Simulation summary

Ag3In5 (space group Cm)
functional: PET-MAD-S 1.6 (machine-learned potential)
remark: without LO-TO splitting
maximum zone-center phonon frequency (no LO-TO splitting): 148 cm-1

Al₃Ga₂AsSb₄ (space group Cm)
functional: PBEsol
volume: 28 Å3/atom

Mg₃Be₂Se₂Te₃ (space group R3m), +1% biaxial strain parallel to (0001)
functional: r2SCAN+rVV10
hole conductivity effective mass (directional harmonic mean): 0.495 m_0
E(ε) − E(0): 1.406 meV atom⁻¹
average in-plane normal stress (+ tensile, − compressive): 0.882 GPa

Al₃Pt₂ (space group P6₃/mmc), at 3 GPa
functional: HSE06
calculated E_gap: 0.0 eV